Calculated properties

PET-MAD-S 1.6 (machine-learned potential) run on orthorhombic Ti4VCN4 (Immm, no. 71) finished: volume = 9 Å³/atom
MACE-MPA-0 (machine-learned potential) run on monoclinic LuScGe2O7 (C2, no. 5) finished: elastic Debye temperature = 433.5 K
GGA-PBE run on trigonal Zr2S3Se (P3m1, no. 156), substitutional Sb impurity at the S site (Sb_S) (site 1 of 3), 1 of 12 replaced (remark: doubtful: it includes the strain energy of another functional's geometry) finished: substitution energy = 2.9 eV
GGA-PBEsol run on Ca2Sb (I4/mmm), (100) surface, 4.7 Å film finished: electron affinity = 2.4 eV
GGA-PBEsol run on Ge3Si3N8 (C2), neutral Ge vacancy (site 2 of 2), 28-atom cell, from the pure elements finished: formation energy = 8.7 eV
r²SCAN run on trigonal tantalum disilicide (P3_112, no. 151), substitutional Hf impurity at the Ta site (Hf_Ta), 1 of 9 replaced finished: substitution energy = -0.1 eV
MACE-MPA-0 (machine-learned potential) run on trigonal In2AlNP2 (P3m1, no. 156), (11-20)-oriented surface, 5.8 Å thick layer finished: surface energy = 0.7 J/m2
GGA-PBE run on bcc Fe (Im-3m), (110) surface, 12.0 Å film finished: magnetic moment = 2.3 μB/atom